Task: estimate the r2SCAN with half a core hole result for an O atom (of a hydroxyl; neighbours Ga at 1.88 Å (which has 4 O), In at 2.17 Å (5 O); H at 0.977 Å; 0.98 Å from the defect) at interstitial H (charge +1; as a hydroxyl; nearest metals Ga at 2.3 Å, Zn at 2.5 Å, In at 2.6 Å, Ga at 2.8 Å and Zn at 3.4 Å) in amorphous InGaZnO₄ with a low mass density of 5.24 g cm⁻³ (1 eV broadening applied, energy calibrant: measured ZnO peak) (remark: not checked against measurements; a learned potential made the glass; includes a lasting rearrangement of the glass).
Answer: peak cross-section of the O K-edge absorption (the only peak) 1.32 Mb